First-principles data

Calculations on the (1 1 0) facet of Sn5Pd2La4 (C2/m, #12) (4.3 Å film) with HSE yield a WF of 3.63 eV.
Calculations on a (10-10) film of Hf2Mn3Fe (about 12 Å thick (on the ordered crystal's own axes)) with r²SCAN (remark: doubtful) yield a WF of 3.77 eV.